Computed values

When an O vacancy with added S near the interface of amorphous HfO2 on amorphous InGaZn4O7 (0.6 Å into the amorphous InGaZn4O7 from interface 1) is calculated with r²SCAN (remark: one site in one model; a nearby site is lower; a lower state of another sort isn't counted; includes a wider rearrangement of the stack; a lower structure may be missing; not checked against measurements), the energy required to remove the S atom to a free neutral atom at fixed defect charge +2 is 3.13 eV, the energy required to remove the S atom to a free atom, with the Fermi level at the VBM of amorphous InGaZn₄O₇ is 3.13 eV, the Eb(S) at EF = midgap of a-InGaZn₄O₇ (vs. free S atom, Eb > 0 means bound) is 3.13 eV and the detachment energy of sulfur as a free atom when the Fermi level lies at the conduction band edge of amorphous InGaZn₄O₇ is 3.73 eV. We ran HISS on an O vacancy with added S near the interface of amorphous Al2O3 on amorphous InGaZnO4 (5.1 Å into the amorphous Al2O3 from interface 1) (remark: one site in one model; a nearby site is lower; a lower state of another sort isn't counted; a lower structure may be missing; not checked against measurements) and found that its energy required to remove the S atom to a free neutral atom at fixed defect charge +2 is 2.04 eV and its detachment energy of sulfur as a free atom when the Fermi level lies at the conduction band edge of amorphous InGaZnO₄ is 4.13 eV. We ran r²SCAN on model 2 of the a-SiO₂/a-InGaZnO₄ interface with a nearby O vacancy and added S (in the amorphous InGaZnO₄, 3.2 Å away from interface 1) (remark: one site in one model; not checked against measurements) and found that its energy required to remove the S atom to a free neutral atom at fixed defect charge 0 is 5.08 eV and its detachment energy of sulfur as a free atom when the Fermi level lies at the conduction band edge of amorphous InGaZnO₄ is 5.08 eV. When an O vacancy with added S near the interface of amorphous Al2O3 on amorphous InGa3Zn2O8 (0.7 Å into the amorphous Al2O3 from interface 1) is calculated with HSE (remark: one site in one model; includes a wider rearrangement of the stack; not checked against measurements), the energy required to remove the S atom to a free neutral atom at fixed defect charge +1 is 3.12 eV. When a Si dangling bond (backed by three N) with added S near the interface of SiO2 on Si3N4 (2.0 Å into the amorphous Si3N4 from interface 1) is calculated with HISS (remark: one site in one model; the site was built around H, so may be tight; a lower structure may be missing; the passivant also bonds to other atoms; not checked against measurements), the energy required to remove the S atom to a free neutral atom at fixed defect charge +1 is 3.49 eV and the energy required to remove the S atom to a free atom, with the Fermi level at the VBM of amorphous Si₃N₄ is 3.49 eV. We ran HSE on a Si dangling bond (backed by two Ge and one Si) with added S near the interface of HfO2/SiO2 on Si0.75Ge0.25(001) strained to Si (0.6-Å depth in Si₀.₇₅Ge₀.₂₅ relative to interface 4, where the lower (001) face of Si₀.₇₅Ge₀.₂₅ meets SiO₂) (remark: one site in one model; the site was built around H, so may be tight; a lower structure may be missing; the passivant also bonds to other atoms; not checked against measurements) and found that its energy required to remove the S atom to a free neutral atom at fixed defect charge +1 is 3.32 eV, its energy required to remove the S atom to a free neutral atom at fixed defect charge -1 is 3.78 eV, its S BE w.r.t. isolated atom (Fermi level at Si₀.₇₅Ge₀.₂₅ VB maximum, positive = bound) is 3.28 eV, its energy gain on capture of a neutral S atom from vacuum (Fermi level at the centre of the Si₀.₇₅Ge₀.₂₅ gap, positive if exothermic) is 3.74 eV and its BE w.r.t. free S atom (positive = bound, EF at Si₀.₇₅Ge₀.₂₅ CB edge) is 3.78 eV. When missing O atom with S added, near the boundary of amorphous HfO₂ on amorphous In₂O₃ (in the amorphous In₂O₃, 0.6 Å away from interface 1) is calculated with HISS (remark: one site in one model; includes a wider rearrangement of the stack; not checked against measurements), the energy required to remove the S atom to a free neutral atom at fixed defect charge +1 is 2.44 eV. When missing O atom with S added, near the boundary of amorphous Al₂O₃ on amorphous InGaZn₄O₇ (in the amorphous Al₂O₃, 0.1 Å away from interface 1) is calculated with HISS (remark: one site in one model; a nearby site is lower; a lower state of another sort isn't counted; a lower structure may be missing; the defect moves or rebonds away from this site; its depth differs with its charge; not checked against measurements), the energy required to remove the S atom to a free neutral atom at fixed defect charge +2 is 2.40 eV, the energy required to remove the S atom to a free atom, with the Fermi level at the VBM of amorphous InGaZn₄O₇ is 5.05 eV and the Eb(S) at EF = midgap of a-InGaZn₄O₇ (vs. free S atom, Eb > 0 means bound) is 2.40 eV.